{"formula": "Fe3 H22 Mg4 Mn4", "sg": "P-43m", "xc": "DFT-r2SCAN", "largest atomic magnetic moment [Bohr magnetons]": 3.96, "saturation magnetization [T]": 0.00, "magnetic energy difference ΔE = E_other − EFM (lowest-energy other order) [meV per magnetic atom]": -87.5}
{"formula": "Ga1 O1", "sg": "P63/mmc", "case": "scheme: MBD-FI, parts: layers", "xc": "HSE06+TS", "exfoliation energy per unit area (HSE06+TS-vdW) [meV Å⁻²]": 44.1}
{"formula": "C1 Ga3 Ta2 Zr3", "sg": "Cmcm", "case": "(110) slab", "xc": "DFT-r2SCAN", "surface energy σ [J/m²]": 1.84}
{"formula": "Y3Ge8", "sg": "Immm", "case": "(017) surface", "xc": "DFT-r2SCAN", "surface energy σ [J/m²]": 0.84}